Computed values

## Al3SbO6 (No. 162)
r2SCAN+rVV10 results
density: 4.43 g/cm³
energy above competing phases: 259 meV/atom
cohesive energy: 5.75 eV/atom

## MnP-type VAs, without spin polarization
r2SCAN results
density: 6.90 g/cm³
cohesive energy: 4.34 eV/atom
states at Fermi level: 0.407 per eV per atom
experiment: VAs (Pnma): density 6.28 g/cm³

## K3CaY3Te7 (P3m1)
r2SCAN results
density: 4.38 g/cm³
energy above competing phases: 38 meV/atom
cohesive energy: 4.02 eV/atom

## YVO4 (No. 60), without spin polarization
r2SCAN results
density: 4.62 g/cm³
cohesive energy: 6.59 eV/atom
experiment: YVO4 (wakefieldite, I41/amd): density 4.21 g/cm³ (synthetic)